(101)-oriented α-cristobalite SiO2 with a single-silanol surface concentration of 4.9 × 10¹⁴ cm⁻², intact adsorbed W(NtBu)2(NMe2)2, coverage 0.61 per nm² / r²SCAN on r²SCAN+rVV10 geometries / change in the vacuum energy level from the adsorbate-free to the adsorbate-covered surface: -0.86 eV
aminated (001) surface of monoclinic HfO2 with 3.8 bridging NH2 and 3.8 bridging OH groups per nm², intact adsorbed BF3, coverage 0.95 per nm² / r²SCAN on r²SCAN+rVV10 geometries (remark: the surface is metastable, as it has a lower form) / change in the vacuum energy level from the adsorbate-free to the adsorbate-covered surface: 0.87 eV
surface-hydroxylated anatase TiO2(001) (4.7 OH_t/nm²), adsorbed product of the step O-Ti(NMe2)3* + O3 → O-Ti(NMe2)2(NMeCH2-OOOH)* (earlier: Ti(NMe2)4 binds at O-H and loses NMe2 as HNMe2), coverage 0.78 per nm² / r²SCAN on r²SCAN+rVV10 geometries (remark: the real surface's full reconstruction is left out; the product may have lower forms) / change in the vacuum energy level from the adsorbate-free to the adsorbate-covered surface: -0.74 eV
amorphous InGaZnO4 with 6.9 OH groups/nm², adsorbed product of the step O-H* + O-GaEt2* → (O)2GaEt* + C2H6 (earlier: GaEt3 binds at O-H and loses Et as C2H6), coverage 0.86 per nm² / r²SCAN on r²SCAN+rVV10 geometries (remark: one small patch, and a learned potential made the glass; the surface is metastable, as it has a lower form; the product may have lower forms) / change in the vacuum energy level from the adsorbate-free to the adsorbate-covered surface: 0.33 eV